H-passivated Si(100)-2×1 surface made up of H–Si–Si–H dimers, band of the antisymmetric deformation of CH3 bonded to N (mixed with the antisymmetric deformation of CH3 bonded to C; 6 modes per cell) at the reacting site after the step Si-H* + Hf(NEtMe)4 → Si-Hf(NEtMe)3* + HNEtMe, 1.2 nm² supercell; rev-vdW-DF2 (remark: not checked against measurements; the product may have lower forms); infrared intensity (per cell, field normal to the surface) 19 km/mol